Simulation summary

formula  symmetry  method  conduction-band effective mass [mₑ]
ordered ZnS0.625Se0.375  P3m1  GLLB-SC  0.17